Calculated properties

Within DFT-PBEsol, MnNi9Pt2 in P-3m1 is found to have a formation energy of -0.06 eV/atom.
HgLaPd4 in F-43m was studied in DFT-r2SCAN, where its formation energy equals -0.69 eV/atom.
Within DFT-r2SCAN, CGeSi5Sn5 in Cm is found to have a formation energy of 0.33 eV/atom.
Cu2HgS4Si in I-42m was studied in DFT (LDA), where its formation energy equals -0.53 eV/atom.
RbKAu2 in Amm2 was studied in DFT-r2SCAN, where its formation energy equals -0.34 eV/atom.
BaGa2MgZn2 in P-3m1 was studied in DFT (LDA) (remark: doubtful: it includes the strain energy of another functional's geometry), where its formation energy equals -0.31 eV/atom.
Within r²SCAN+rVV10, MoNb2 in I4/mmm (remark: doubtful: it includes the strain energy of another functional's geometry) is found to have a formation energy of -0.10 eV/atom.
V3CoNi2Si3 in P3m1 was studied in DFT-HSE06 (remark: doubtful: it includes the strain energy of another functional's geometry), where its formation energy equals -0.02 eV/atom.
Co2HfSi4TiZr2 in C222 was studied in SevenNet-l3i5 (machine-learned potential), where its formation energy equals -0.65 eV/atom.
BiS4Sb in Cm was studied in MACE-MPA-0 (machine-learned potential) (remark: doubtful: it includes the strain energy of another functional's geometry), where its formation energy equals -0.21 eV/atom.
BiIrY in P-62m was studied in DFT-r2SCAN, where its formation energy equals -0.71 eV/atom.
Within MACE-MPA-0 (machine-learned potential), CHf3N2Zr in R3m is found to have a formation energy of -1.30 eV/atom.